DFT results

1. WSi2 [I4/mmm], C11b structure, in tension along [100], other stresses relaxed: r2SCAN meta-GGA elastic modulus E in the small-strain limit 419 GPa
2. Si (silicon) [Fd-3m, No. 227], under uniaxial tension along [110], all other stress components relaxed: r2SCAN meta-GGA elastic modulus E in the small-strain limit 175 GPa
3. Al2O3 (alumina) [R-3c, No. 167], corundum-type, [2-1-13] tensile loading, remaining stresses kept at zero: r2SCAN meta-GGA elastic modulus E in the small-strain limit 432 GPa
4. TiN (titanium nitride) [Fm-3m, No. 225], under uniaxial tension along [210], all other stress components relaxed: r2SCAN meta-GGA elastic modulus E in the small-strain limit 516 GPa
5. Ru (ruthenium) [P63/mmc, No. 194], under [0001] uniaxial compressive stress: r2SCAN meta-GGA elastic modulus E in the small-strain limit 592 GPa
6. GaN [P63mc], wurtzite structure, in tension along [10-11], other stresses relaxed: r2SCAN meta-GGA elastic modulus E in the small-strain limit 259 GPa
7. InP (indium phosphide) [F-43m, No. 216], under uniaxial tension along [210], all other stress components relaxed: r2SCAN meta-GGA elastic modulus E in the small-strain limit 77 GPa
8. Mo (molybdenum) [Im-3m, No. 229], under uniaxial tension along [100], all other stress components relaxed: r2SCAN meta-GGA elastic modulus E in the small-strain limit 406 GPa